- La2Ir2O7 (Cmc21): DFT (r2SCAN) (remark: the magnetic order is undecided) maximum magnetic moment on an individual atom 0.43 Bohr magnetons, spontaneous magnetization 0.12 T, magnitude of the spin polarization at the Fermi level 42 %, energetic preference for ferromagnetism over the lowest-lying alternative ordering 1 meV per magnetic atom